Computed values

Ca$_{2}$InLaS$_{2}$Se$_{2}$ (P2/m) was studied in WC, where its heat of formation equals -1.78 eV/atom.

CoIn$_{12}$Ni (I4/mmm) was studied in PBEsol, where its density of states within about 0.4 eV of the Fermi energy equals 0.547 states/eV per atom and its mixing energy relative to NiIn$_{6}$ and CoIn$_{6}$ in the P4/mmm structure equals 0.170 meV atom⁻¹.

Co$_{4}$Ir$_{2}$TaV$_{3}$ (Amm2) was studied in SCAN+rVV10 (remark: doubtful: it includes the strain energy of another functional's geometry), where its heat of formation equals -0.27 eV/atom.

Within r2SCAN, Ni$_{3}$V$_{2}$(100) surface (Cmcm) (6.3 Å film) is found to have a work function Φ of 4.48 eV.

Within r2SCAN, CuGa$_{3}$La (Fmm2) is found to have a cell length a of 6.047 angstrom, a length of lattice vector b of 6.054 angstrom, a unit-cell parameter c of 10.41 angstrom, a ρ$_{calc}$ of 7.173 g/cc, a ⟨d$_{NN}$⟩ of 2.583 angstrom and an average distance from Ga to its 4 nearest neighbors of 2.575 angstrom.

Within LDA, IrP$_{2}$ (P2$_{1}$/c) is found to have a threshold energy for strong absorption (10 per micrometer) of 1.846 eV, a reflectance at 589 nm of 44.13 %, an index of refraction n for 589 nm light of 4.827, an extinction coefficient at 589 nm of 0.779, an index of refraction n for 193 nm light of 2.128 and an extinction coefficient at 193 nm of 2.668.

Within SG4, an In$_{Ag}$ center (next to 10 Ag and 2 Pd) in Ag$_{7}$Pd$_{2}$ (P$\bar{3}$1m) (1 in 21) is found to have an energy of substitution of -0.38 eV.

Within r²SCAN+D3(BJ)-ATM, a B$_{i}$ (q = 0) center in O$_{3}$RuTi (R$\bar{3}$) (40-atom cell) is found to have a net spin magnetization integrated over the cell of 1 μ_B and a maximum local spin moment of 0.498 μ_B.

Within r2SCAN, AlGa$_{2}$Li$_{3}$O$_{6}$(010) surface (Cm) (9.2 Å film) is found to have a surface energy of 0.89 J m-2.

Within r2SCAN, a F$_{O}$ center (site 11 of 14) in La$_{2}$O$_{7}$Si$_{2}$ (P1) (1 in 28) is found to have a cell length a of 6.806 angstrom, a length of lattice vector b of 6.992 angstrom, a unit-cell parameter c of 7.049 angstrom, an avg. dopant–NN distance of 1.636 angstrom and an atomic volume change ΔΩ/Ω$_{0}$ of 0.876 %.

Within PBEsol+DMFT, a Sr$_{V}$ center in B2 RuV (Pm$\bar{3}$m) (1 in 16) is found to have a largest persistent d-electron local moment in the paramagnet of 0.537 μ_B and a maximum short-time (τ = 0) d-shell moment of 1.944 μ_B.

A Ga$_{Ge}$ center (site 1 of 3) in Fe$_{6}$Ge$_{6}$Mn (P6/mmm) (16.7% Ga) was studied in LDA, where its density of states within about 0.4 eV of the Fermi energy equals 0.881 states/eV per atom, its spin polarization P close to the Fermi level equals -45.00 %, its net spin magnetization integrated over the cell equals 12.58 μ_B and its maximum local spin moment equals 3.460 μ_B.

A Va$_{O}$ (q = 0) center (site 2 of 2) in O$_{3}$ScV (Pnma) (40-atom cell, from the pure elements) was studied in HSE06 (remark: doubtful: it includes the strain energy of another functional's geometry), where its formation enthalpy equals 5.81 eV.

Within r2SCAN, the (0001) surface of IrZn2Ge (P63/mmc) (4.1 Å film) (remark: doubtful) is found to have a work function Φ of 3.57 eV.

Within r2SCAN, GaIr$_{2}$Ti (I4/mmm) is found to have a cell length a of 4.077 angstrom, a unit-cell parameter c of 6.885 angstrom, a ρ$_{calc}$ of 14.57 g/cc, a ⟨d$_{NN}$⟩ of 2.668 angstrom and a shortest nearest-neighbor distance of 2.668 angstrom.

Within PET-OMAD-S (machine-learned potential), CuGaZn$_{3}$ (Cmcm) is found to have a volume per atom of 14.1 A^3/atom.

Bi$_{3}$S$_{2}$SbSe$_{4}$ (Pm) was studied in r²SCAN+D3(BJ), where its incompressibility equals 32 GPa.

Au$_{5}$In$_{4}$Ni (C2/m) was studied in MACE-MPA-0 (machine-learned potential), where its volume per atom equals 21.2 A^3/atom.

Within SevenNet-0 (machine-learned potential), LuMgNi$_{9}$Y (R3m) is found to have an incompressibility of 140 GPa.

Al$_{2}$CuNi$_{2}$Ti(010) surface (Amm2) (8.5 Å film) was studied in LDA, where its density of states within about 0.2 eV of the Fermi energy equals 0.682 states/eV per atom.

N2H3I3 (P21/m) was studied in rVV10, where its theoretical energy gap between occupied and unoccupied states equals 0.433 eV.

Within LDA, an atomically thin sheet of Sc$_{2}$Se$_{3}$ (P$\bar{3}$m1) (3 layers) is found to have an IP of 6.44 eV.

Bi$_{2}$Cs$_{4}$O$_{5}$ (Cm) was studied in SCAN+rVV10, where its m$_{e}$* equals 1.30 m₀.

Within HSE06, CaHf$_{2}$Ir$_{2}$(100) surface (I4/mmm) (8.8 Å film) is found to have a theoretical band gap of 0.00 eV.